Relaxed structures from a DFT study of these cases:
- S on Si's site with added H near the interface of SiO2 on Si(001)
- S on Si's site near the interface of SiO2 on Si(001)

They can include metastable forms and reference structures, such as a clean host or a free molecule. Learned potentials proposed many of the starting structures, and made any amorphous part.

A periodic cell (H6O86SSi165, charge +1, net moment 1 μB), relaxed in r2SCAN:
258
Lattice="12.1738 0 0 0 12.1738 0 -0.3008 0.1299 29.8115" pbc="T T T"
O 0.968 8.332 0.002
O 5.973 6.078 0.101
Si 9.362 11.256 0.109
O 3.808 1.398 0.212
Si 2.463 8.956 0.399
Si 2.258 0.931 0.533
O 10.416 10.089 0.474
Si 4.485 5.559 0.633
Si 11.729 7.681 0.628
Si 7.116 10.574 0.623
Si 5.288 1.931 0.691
Si 11.906 3.917 0.723
Si 7.463 6.623 0.664
Si 9.559 3.288 0.885
O 9.886 0.302 1.021
Si 2.322 10.991 1.674
Si 3.52 7.348 1.819
Si 6.114 0.089 1.916
Si 1.113 2.444 1.943
Si 7.206 8.597 1.925
Si 10.907 9.437 1.918
Si 8.415 4.972 2.029
Si 12.102 5.873 1.98
Si 4.823 3.745 2.067
Si 9.662 1.402 2.214
Si 4.172 11.572 3.137
Si 5.327 8.019 3.233
Si 0.513 10.428 3.156
Si 2.917 3.153 3.306
Si 1.766 6.65 3.253
Si 9.039 9.105 3.328
Si 7.802 0.7 3.428
Si 11.579 1.798 3.446
Si 6.644 4.293 3.405
Si 10.246 5.564 3.382
Si 1.124 8.56 4.534
Si 3.544 1.234 4.551
Si 5.994 6.19 4.635
Si 4.75 9.816 4.618
Si 10.871 3.691 4.693
Si 2.363 4.928 4.716
Si 8.44 10.975 4.666
Si 12.124 12.122 4.715
Si 7.204 2.492 4.785
Si 9.65 7.354 4.755
Si 1.778 0.625 6.006
Si 5.328 1.847 6.013
Si 0.519 4.318 6.04
Si 4.202 5.541 6.03
Si 11.521 7.986 6.011
Si 2.929 9.17 5.962
Si 6.589 10.382 6.003
Si 10.259 11.578 6.042
Si 9.058 3.086 6.082
Si 7.799 6.746 6.056
Si 5.983 0.035 7.37
Si 9.671 1.248 7.404
Si 1.142 2.468 7.361
Si 4.777 3.691 7.373
Si 8.419 4.917 7.419
Si 12.095 6.148 7.382
Si 3.566 7.367 7.367
Si 7.194 8.571 7.399
Si 10.873 9.773 7.406
Si 2.358 10.984 7.365
Si 7.817 0.652 8.728
Si 2.96 3.087 8.727
Si 10.268 5.536 8.746
Si 1.75 6.739 8.731
Si 0.525 10.426 8.736
Si 4.168 11.589 8.738
Si 11.502 1.884 8.751
Si 6.587 4.284 8.768
Si 5.381 7.946 8.766
Si 9.03 9.166 8.753
Si -0.072 0.074 10.117
Si 3.572 1.263 10.085
Si 7.237 2.47 10.113
Si 10.906 3.724 10.125
Si 2.374 4.91 10.092
Si 9.605 7.321 10.111
Si 1.112 8.572 10.053
Si 4.787 9.78 10.104
Si 8.424 11.008 10.093
Si 5.969 6.108 10.152
Si 5.403 1.846 11.447
Si 11.444 7.997 11.4
Si 2.92 9.18 11.409
Si 10.245 11.656 11.441
Si 1.754 0.698 11.473
Si 9.07 3.112 11.467
Si 0.604 4.303 11.492
Si 4.141 5.47 11.544
Si 7.808 6.683 11.514
Si 6.603 10.398 11.463
Si -0.089 6.181 12.729
Si 9.683 1.311 12.828
Si 3.516 7.39 12.802
Si 7.14 8.535 12.792
Si 10.788 9.797 12.753
Si 2.335 10.994 12.755
Si 6.008 12.222 12.834
Si 1.21 2.503 12.919
Si 4.834 3.622 12.875
Si 8.474 4.873 12.916
Si 0.472 10.389 14.041
S 1.642 6.843 14.092
Si 8.956 9.199 14.118
Si 4.166 11.498 14.124
Si 7.843 0.743 14.176
Si 11.505 1.922 14.212
Si 10.391 5.526 14.205
Si 5.334 7.933 14.215
Si 3.11 2.911 14.313
Si 6.619 4.21 14.295
Si 9.702 7.405 15.422
Si 1.055 8.596 15.443
Si -0.093 12.185 15.434
Si 5.988 6.123 15.517
Si 8.383 11.061 15.456
Si 3.625 1.002 15.645
Si 10.975 3.728 15.648
Si 4.815 9.768 15.571
Si 7.18 2.381 15.773
Si 2.746 4.495 15.945
Si 7.953 6.587 16.671
Si 10.31 11.411 16.73
Si 11.27 8.408 16.835
Si 2.871 9.262 16.77
Si 6.47 10.929 16.815
Si 1.788 12.205 16.827
Si 8.93 3.556 16.905
Si 5.557 1.041 17.03
Si 0.728 4.225 17.013
O 8.327 5.066 17.141
Si 4.498 5.433 17.183
O 10.834 9.927 17.195
O 2.22 10.678 17.262
O 0.517 5.718 17.63
H 5.245 4.378 17.935
O 7.847 7.617 17.929
H 10.068 12.245 17.936
O 3.065 8.281 18.074
O 6.921 10.158 18.201
O 1.329 0.662 18.253
O 0.866 3.228 18.3
O 11.423 7.794 18.33
O 9.281 3.099 18.435
Si 4.176 7.245 18.68
Si 11.793 6.312 18.84
Si 7.035 8.671 18.844
O 10.452 5.436 18.983
O 5.527 8.102 18.959
Si 1.562 2.01 19.105
Si 4.587 1.351 19.223
O 3.175 2.201 19.237
Si 9.727 4.136 19.615
O 4.297 12.017 19.793
O 5.601 2.137 20.21
O 0.476 6.355 20.184
O 3.732 6.717 20.166
O 7.829 8.793 20.237
O 8.448 4.65 20.432
O 0.801 1.865 20.523
O 10.806 3.387 20.518
H 2.131 10.984 20.611
O 6.095 5.725 20.794
O 7.99 1.451 21.057
O 8.713 11.13 21.135
Si 3.462 11.379 21.064
O 10.578 0.849 21.156
Si 11.545 2.153 21.228
H 2.45 7.962 21.165
Si 4.733 6.348 21.417
Si 6.555 2.028 21.517
Si 7.304 4.928 21.52
Si 8.127 9.685 21.56
Si 9.093 0.429 21.659
Si 0.566 6.94 21.688
O 4.228 10.092 21.674
O 1.749 8.03 21.82
O 6.759 3.519 22.108
O 11.341 7.648 22.056
O 3.361 0.35 22.204
O 5.087 7.697 22.216
O 4.031 5.231 22.339
O 6.732 9.82 22.35
O 9.209 9.018 22.53
O 5.871 1.078 22.646
O 0.782 5.655 22.646
Si 5.243 9.258 22.607
O 11.779 2.619 22.756
O 7.802 5.845 22.758
Si 4.344 1.133 23.217
O 3.904 2.681 23.175
O 9.978 4.557 23.206
Si 10.413 8.227 23.233
O 9 0.542 23.271
Si 3.885 4.224 23.6
Si 11 3.497 23.874
Si 8.971 5.644 23.863
O 9.768 7.023 24.113
Si 1.077 5.296 24.187
O 11.303 9.146 24.231
O 4.968 9.429 24.2
O 2.463 4.499 24.3
O 11.275 0.226 24.465
Si 9.828 0.93 24.598
O 4.245 0.444 24.684
O 5.051 4.499 24.696
O 10.085 2.516 24.77
O -0.088 4.312 24.751
O 1.132 6.663 25.03
O 1.688 11.997 24.956
O 4.806 7.044 25.132
O 8.386 5.11 25.262
Si 5.429 8.501 25.454
O 7.057 8.491 25.596
Si 0.211 12.158 25.603
Si 11.179 9.379 25.84
Si 3.078 12.274 25.756
O 9.035 0.441 25.893
Si 4.948 5.616 25.868
O 9.583 9.431 26.087
O -0.245 10.752 26.307
Si 1.112 7.374 26.479
O 2.256 8.519 26.5
O 0.305 1.322 26.557
O 11.858 8.135 26.644
Si 8.069 9.261 26.611
O 2.902 1.393 26.726
Si 7.75 5.068 26.739
O 3.303 11.002 26.723
O 3.675 5.254 26.775
O 6.283 5.744 26.758
O 7.444 10.742 26.824
O 4.815 8.969 26.882
O 7.457 3.544 27.174
Si 8.259 12.09 27.185
Si 3.319 9.477 27.25
Si 1.549 1.93 27.448
O 1.744 3.55 27.612
O 1.378 6.207 27.593
O 7.249 1.027 27.765
Si 2.47 5.007 27.811
O 8.737 5.862 27.759
O 8.171 8.462 28.012
Si 7.275 2.513 28.396
O 9.317 11.737 28.358
Si 8.74 7.145 28.781
O 3.017 9.387 28.842
O 1.262 1.215 28.878
H -0.163 4.29 29.128
O 5.883 2.624 29.236
H 6.025 10.485 29.195
O 8.55 2.792 29.346
O 3.15 5.155 29.28
O 10.267 7.419 29.321

A periodic cell (H6O86SSi165, charge +2), relaxed in r2SCAN:
258
Lattice="12.1738 0 0 0 12.1738 0 -0.3008 0.1299 29.8115" pbc="T T T"
O 0.98 8.32 0.003
O 5.986 6.065 0.105
Si 9.375 11.242 0.104
O 3.823 1.383 0.216
Si 2.476 8.942 0.394
Si 2.272 0.919 0.531
O 10.427 10.074 0.472
Si 4.497 5.545 0.632
Si 11.742 7.668 0.625
Si 7.129 10.56 0.62
Si 5.304 1.917 0.69
Si 11.92 3.902 0.722
Si 7.475 6.61 0.665
Si 9.572 3.274 0.881
O 9.898 0.284 1.025
Si 2.337 10.976 1.672
Si 3.532 7.335 1.818
Si 6.128 0.074 1.916
Si 1.126 2.429 1.943
Si 7.218 8.585 1.925
Si 10.919 9.424 1.915
Si 8.427 4.956 2.029
Si 12.115 5.86 1.978
Si 4.836 3.73 2.066
Si 9.674 1.388 2.212
Si 4.188 11.556 3.137
Si 5.339 8.006 3.232
Si 0.527 10.415 3.152
Si 2.931 3.137 3.306
Si 1.778 6.636 3.251
Si 9.051 9.092 3.325
Si 7.815 0.685 3.428
Si 11.593 1.782 3.446
Si 6.656 4.278 3.406
Si 10.259 5.55 3.378
Si 1.136 8.547 4.53
Si 3.557 1.216 4.552
Si 6.005 6.176 4.633
Si 4.767 9.801 4.621
Si 10.884 3.678 4.689
Si 2.376 4.914 4.714
Si 8.454 10.961 4.665
Si -0.037 12.105 4.714
Si 7.215 2.475 4.786
Si 9.663 7.34 4.751
Si 1.791 0.608 6.007
Si 5.339 1.827 6.016
Si 0.531 4.304 6.037
Si 4.214 5.526 6.028
Si 11.533 7.972 6.007
Si 2.941 9.156 5.959
Si 6.608 10.366 6.008
Si 10.273 11.561 6.042
Si 9.072 3.072 6.076
Si 7.811 6.735 6.052
Si 9.68 1.234 7.398
Si 1.152 2.453 7.358
Si 4.788 3.675 7.371
Si 8.434 4.905 7.41
Si -0.065 6.136 7.377
Si 3.579 7.354 7.363
Si 7.22 8.556 7.407
Si 10.886 9.754 7.408
Si 2.368 10.964 7.369
Si 5.994 12.187 7.378
Si 7.831 0.638 8.728
Si 11.511 1.864 8.744
Si 2.97 3.068 8.724
Si 10.281 5.524 8.738
Si 1.764 6.728 8.728
Si 0.535 10.404 8.74
Si 4.174 11.566 8.747
Si 6.603 4.269 8.757
Si 5.396 7.938 8.758
Si 9.056 9.148 8.773
Si -0.071 0.053 10.112
Si 3.575 1.245 10.087
Si 7.244 2.458 10.108
Si 10.9 3.706 10.107
Si 2.386 4.899 10.083
Si 6 6.104 10.129
Si 9.642 7.293 10.133
Si 1.129 8.552 10.065
Si 4.801 9.755 10.119
Si 8.438 10.999 10.098
Si 5.408 1.837 11.44
Si 11.491 7.967 11.447
Si 2.924 9.161 11.436
Si 1.753 0.663 11.466
Si 9.073 3.099 11.464
Si 0.609 4.265 11.465
Si 4.173 5.456 11.511
Si 7.822 6.68 11.515
Si 6.614 10.404 11.467
Si 10.258 11.637 11.45
Si 6.009 0.056 12.84
Si 9.681 1.299 12.826
Si -0.099 6.088 12.753
Si 3.618 7.368 12.789
Si 7.18 8.55 12.782
Si 10.805 9.778 12.771
Si 2.345 10.983 12.775
Si 1.187 2.471 12.891
Si 4.844 3.627 12.853
Si 8.463 4.862 12.909
Si 8.973 9.2 14.138
Si 0.496 10.329 14.057
Si 4.148 11.58 14.143
Si 7.841 0.748 14.181
Si 11.499 1.899 14.211
Si 10.365 5.504 14.223
Si 5.38 7.987 14.211
Si 3.06 3.007 14.255
Si 6.609 4.217 14.293
S 1.732 6.699 14.252
Si 9.703 7.396 15.441
Si -0.097 12.153 15.425
Si 5.993 6.151 15.495
Si 8.377 11.069 15.465
Si 2.507 4.862 15.62
Si 1.06 8.575 15.559
Si 4.801 9.819 15.569
Si 3.596 1.114 15.669
Si 10.916 3.695 15.659
Si 7.163 2.387 15.775
Si 7.941 6.591 16.684
Si 10.299 11.427 16.738
Si 1.767 0.093 16.818
Si 2.886 9.327 16.826
Si 6.461 10.947 16.823
Si 8.886 3.554 16.93
Si 0.646 4.329 16.948
Si 11.231 8.414 16.896
Si 5.549 1.062 17.037
Si 4.299 5.621 17.002
O 8.291 5.068 17.159
O 10.806 9.941 17.214
O 2.238 10.757 17.261
H 4.65 4.301 17.613
O 0.437 5.785 17.635
H 10.075 0.109 17.931
O 7.853 7.65 17.911
O 1.088 3.313 18.134
O 1.289 0.728 18.233
O 3.063 8.412 18.171
O 6.89 10.17 18.209
O 11.364 7.836 18.405
O 9.258 3.11 18.453
Si 4.139 7.295 18.695
Si 7.029 8.68 18.847
Si 11.748 6.349 18.895
O 5.534 8.078 18.949
O 10.416 5.461 19.013
Si 1.6 2.078 19.059
Si 4.618 1.347 19.241
O 3.209 2.191 19.242
Si 9.686 4.156 19.637
O 4.324 12.007 19.793
O 3.73 6.637 20.111
O 5.633 2.131 20.218
O 0.479 6.385 20.204
O 7.841 8.796 20.225
O 0.791 1.996 20.448
O 8.403 4.662 20.438
O 10.777 3.419 20.527
H 2.141 11.007 20.605
O 6.058 5.698 20.82
O 10.604 0.863 21.126
O 8.014 1.455 21.066
O 8.736 11.128 21.11
Si 3.479 11.392 21.066
Si 11.544 2.189 21.21
Si 4.684 6.338 21.409
Si 6.578 2.021 21.537
Si 7.273 4.928 21.548
Si 9.123 0.424 21.644
H 1.917 8.728 21.594
Si 8.13 9.694 21.55
Si 0.572 6.917 21.734
O 4.188 10.083 21.689
O 11.352 7.678 22.036
O 1.857 7.86 21.996
O 6.766 3.507 22.14
O 3.368 0.364 22.196
O 5.077 7.698 22.174
O 6.715 9.835 22.305
O 3.985 5.237 22.351
O 9.201 9.021 22.53
O 5.883 1.06 22.648
Si 5.239 9.246 22.592
O 11.785 2.625 22.743
O 0.749 5.617 22.664
O 7.793 5.849 22.772
Si 4.356 1.133 23.222
O 3.919 2.678 23.17
O 9.973 4.549 23.199
Si 10.414 8.233 23.226
O 9.032 0.506 23.255
Si 3.872 4.219 23.606
Si 10.992 3.486 23.87
Si 8.974 5.641 23.864
O 9.784 7.017 24.094
Si 1.065 5.265 24.209
O 11.308 9.148 24.224
O 4.986 9.415 24.187
O 2.446 4.46 24.312
O 11.297 0.222 24.46
Si 9.841 0.907 24.59
O 4.253 0.434 24.681
O 10.073 2.497 24.75
O 5.044 4.494 24.693
O -0.106 4.289 24.769
O 1.132 6.638 25.039
O 1.7 11.985 24.956
O 4.819 7.036 25.121
O 8.403 5.11 25.267
Si 5.443 8.49 25.446
O 7.07 8.48 25.591
Si 0.224 12.15 25.605
Si 11.187 9.373 25.838
Si 3.089 12.264 25.759
O 9.048 0.412 25.882
Si 4.954 5.611 25.865
O 9.591 9.419 26.084
O -0.238 10.745 26.306
Si 1.118 7.363 26.482
O 2.265 8.506 26.494
O 0.318 1.314 26.558
O 11.866 8.127 26.639
Si 8.078 9.249 26.611
O 2.915 1.385 26.727
Si 7.758 5.06 26.741
O 3.313 10.991 26.724
O 3.68 5.259 26.774
O 6.291 5.734 26.754
O 7.452 10.728 26.827
O 4.825 8.959 26.872
O 7.466 3.535 27.173
Si 3.329 9.464 27.244
Si 8.272 12.076 27.18
Si 1.562 1.924 27.447
O 1.756 3.543 27.611
O 1.384 6.202 27.603
O 7.265 1.017 27.756
Si 2.479 5.002 27.813
O 8.743 5.848 27.765
O 8.181 8.45 28.012
Si 7.289 2.501 28.392
O 9.329 11.727 28.355
Si 8.751 7.135 28.781
O 3.03 9.369 28.838
O 1.276 1.209 28.879
H -0.147 4.274 29.128
O 5.899 2.608 29.238
H 6.031 10.471 29.196
O 8.565 2.778 29.343
O 3.162 5.143 29.282
O 10.279 7.406 29.321

A periodic cell (H6O86SSi165, charge +1, net moment 1 μB), relaxed in r2SCAN:
258
Lattice="12.1738 0 0 0 12.1738 0 -0.3008 0.1299 29.8115" pbc="T T T"
O 0.967 8.329 -0.001
O 5.974 6.076 0.099
Si 9.363 11.253 0.108
O 3.809 1.397 0.208
Si 2.463 8.952 0.394
Si 2.259 0.93 0.53
O 10.417 10.087 0.472
Si 4.486 5.556 0.631
Si 11.729 7.679 0.625
Si 7.117 10.572 0.623
Si 5.289 1.93 0.687
Si 11.908 3.916 0.719
Si 7.463 6.621 0.664
Si 9.56 3.287 0.881
O 9.888 0.3 1.018
Si 2.324 10.988 1.669
Si 3.521 7.346 1.816
Si 6.115 0.088 1.913
Si 1.114 2.444 1.939
Si 7.207 8.595 1.925
Si 10.909 9.435 1.916
Si 8.416 4.97 2.028
Si 12.104 5.871 1.977
Si 4.825 3.743 2.064
Si 9.664 1.401 2.211
Si 4.174 11.571 3.133
Si 5.328 8.018 3.231
Si 0.516 10.427 3.152
Si 2.919 3.152 3.303
Si 1.767 6.649 3.25
Si 9.041 9.104 3.326
Si 7.804 0.699 3.425
Si 11.581 1.796 3.443
Si 6.646 4.292 3.404
Si 10.248 5.563 3.379
Si 3.547 1.233 4.548
Si 1.127 8.56 4.531
Si 5.996 6.189 4.632
Si 4.753 9.816 4.615
Si 10.874 3.69 4.69
Si 2.366 4.928 4.713
Si 8.442 10.975 4.663
Si -0.047 12.121 4.711
Si 7.207 2.491 4.782
Si 9.653 7.353 4.753
Si 1.781 0.625 6.002
Si 5.331 1.847 6.009
Si 0.522 4.318 6.037
Si 4.205 5.541 6.027
Si 11.524 7.985 6.008
Si 2.932 9.17 5.959
Si 6.591 10.382 6
Si 10.262 11.578 6.038
Si 9.061 3.086 6.079
Si 7.802 6.746 6.053
Si 5.987 0.035 7.367
Si 9.675 1.248 7.401
Si 1.147 2.468 7.357
Si 4.781 3.691 7.37
Si 8.423 4.917 7.417
Si -0.075 6.148 7.379
Si 3.57 7.367 7.364
Si 7.198 8.571 7.397
Si 10.877 9.773 7.403
Si 2.361 10.984 7.362
Si 7.821 0.653 8.725
Si 11.506 1.885 8.746
Si 2.964 3.087 8.724
Si 10.272 5.536 8.743
Si 1.755 6.739 8.729
Si 0.529 10.427 8.733
Si 4.171 11.59 8.735
Si 6.591 4.285 8.765
Si 5.385 7.947 8.764
Si 9.034 9.168 8.751
Si 1.116 8.574 10.05
Si -0.068 0.076 10.114
Si 3.576 1.264 10.082
Si 7.242 2.471 10.111
Si 10.912 3.724 10.12
Si 2.38 4.911 10.09
Si 5.974 6.109 10.149
Si 9.61 7.323 10.107
Si 4.792 9.782 10.102
Si 8.429 11.011 10.091
Si 5.407 1.847 11.445
Si 11.449 7.999 11.397
Si 2.925 9.182 11.406
Si 10.25 11.66 11.439
Si 1.758 0.699 11.469
Si 9.076 3.112 11.463
Si 0.609 4.305 11.489
Si 4.147 5.471 11.542
Si 7.814 6.685 11.511
Si 6.609 10.402 11.46
Si -0.083 6.183 12.724
Si 10.793 9.801 12.749
Si 9.689 1.315 12.829
Si 3.523 7.392 12.797
Si 7.147 8.539 12.786
Si 2.34 10.997 12.752
Si 6.014 12.226 12.834
Si 1.214 2.504 12.915
Si 4.838 3.622 12.873
Si 8.482 4.874 12.91
Si 0.477 10.394 14.037
S 1.647 6.845 14.087
Si 8.961 9.204 14.114
Si 4.171 11.5 14.123
Si 7.848 0.747 14.179
Si 11.511 1.93 14.213
Si 10.398 5.531 14.201
Si 5.342 7.936 14.208
Si 3.111 2.913 14.311
Si 6.629 4.209 14.288
Si 9.707 7.41 15.416
Si 1.061 8.599 15.435
Si -0.088 12.189 15.431
Si 5.998 6.122 15.502
Si 8.386 11.062 15.456
Si 3.628 1.005 15.645
Si 4.82 9.768 15.567
Si 10.986 3.739 15.65
Si 7.191 2.388 15.778
Si 2.748 4.496 15.943
Si 7.956 6.592 16.662
Si 10.315 11.413 16.726
Si 11.277 8.41 16.827
Si 2.876 9.26 16.765
Si 6.472 10.931 16.815
Si 1.792 12.204 16.827
Si 8.944 3.569 16.91
Si 5.562 1.046 17.028
Si 0.737 4.231 17.026
O 8.345 5.08 17.148
Si 4.506 5.44 17.164
O 10.843 9.93 17.188
O 2.224 10.677 17.257
O 0.541 5.716 17.665
H 5.249 4.382 17.915
O 7.837 7.629 17.911
H 10.074 12.245 17.934
O 3.063 8.279 18.066
O 6.914 10.164 18.205
O 1.333 0.651 18.258
O 0.868 3.217 18.301
O 11.435 7.801 18.323
O 9.308 3.121 18.439
Si 4.173 7.237 18.672
Si 7.026 8.671 18.838
Si 11.822 6.335 18.866
O 10.486 5.455 19.038
O 5.518 8.105 18.959
Si 1.563 2.002 19.109
Si 4.593 1.35 19.222
O 3.176 2.19 19.243
Si 9.741 4.149 19.633
O 4.307 12.01 19.791
O 3.737 6.653 20.123
O 5.603 2.132 20.215
O 0.524 6.441 20.197
O 7.834 8.781 20.226
O 8.449 4.655 20.435
O 0.8 1.857 20.526
O 10.806 3.381 20.537
H 2.131 10.995 20.606
O 6.084 5.707 20.805
O 7.988 1.433 21.053
O 8.722 11.113 21.129
Si 3.469 11.385 21.059
O 10.579 0.836 21.156
Si 11.545 2.142 21.236
Si 4.703 6.335 21.398
Si 6.56 2.022 21.519
Si 7.3 4.926 21.523
H 2.041 8.655 21.519
Si 8.117 9.675 21.55
Si 9.094 0.413 21.654
Si 0.582 6.939 21.732
O 4.178 10.07 21.679
O 11.355 7.69 22.033
O 1.861 7.875 22.047
O 6.774 3.509 22.113
O 3.362 0.348 22.201
O 5.084 7.685 22.189
O 4.012 5.222 22.336
O 6.705 9.828 22.308
O 9.182 9.001 22.538
O 5.871 1.073 22.648
Si 5.228 9.239 22.587
O 0.729 5.629 22.661
O 11.778 2.597 22.767
O 7.805 5.842 22.761
Si 4.345 1.131 23.218
O 3.898 2.674 23.175
O 9.974 4.535 23.205
Si 10.411 8.229 23.222
O 8.996 0.522 23.267
Si 3.872 4.22 23.596
Si 10.992 3.476 23.881
Si 8.977 5.635 23.858
O 9.796 7.005 24.093
Si 1.057 5.273 24.199
O 11.293 9.152 24.225
O 4.968 9.416 24.183
O 2.447 4.484 24.297
O 11.269 0.215 24.464
Si 9.819 0.912 24.595
O 4.24 0.435 24.681
O 5.038 4.49 24.694
O 10.069 2.498 24.771
O -0.101 4.285 24.769
O 1.115 6.642 25.037
O 1.682 11.992 24.951
O 4.807 7.036 25.122
O 8.395 5.115 25.263
Si 5.427 8.493 25.442
O 7.055 8.487 25.589
Si 0.206 12.152 25.603
Si 11.172 9.376 25.837
Si 3.072 12.267 25.753
O 9.025 0.419 25.888
Si 4.944 5.609 25.862
O 9.576 9.426 26.084
O -0.249 10.747 26.307
Si 1.103 7.366 26.48
O 2.249 8.51 26.492
O 0.302 1.317 26.555
O 11.851 8.13 26.639
Si 8.062 9.254 26.61
O 2.899 1.389 26.721
Si 7.75 5.063 26.737
O 3.294 10.995 26.718
O 3.67 5.258 26.772
O 6.281 5.734 26.751
O 7.434 10.732 26.83
O 4.808 8.963 26.867
O 7.46 3.537 27.167
Si 3.313 9.468 27.241
Si 8.253 12.081 27.186
Si 1.547 1.928 27.444
O 1.744 3.547 27.607
O 1.373 6.205 27.599
O 7.248 1.022 27.764
Si 2.468 5.005 27.811
O 8.733 5.853 27.762
O 8.166 8.452 28.008
Si 7.275 2.51 28.392
O 9.315 11.731 28.356
Si 8.739 7.14 28.781
O 3.015 9.376 28.834
O 1.262 1.214 28.875
H -0.163 4.29 29.124
O 5.883 2.624 29.232
H 6.026 10.483 29.194
O 8.55 2.791 29.342
O 3.152 5.15 29.278
O 10.266 7.416 29.318
